Formula; Symmetry; Method; Principal EFG component V_zz at the P site [×10²¹ V/m²]; η of the EFG at P
orthorhombic As4Ba3P; Pnma; r²SCAN+rVV10; 4.78; 0.84